LaPd3Be2 (P6/mmm), reaction: uptake_O2 by the RPA on a reaction (on r2SCAN's orbitals) => energy given off on taking up O2 by the RPA 11.67 eV per molecule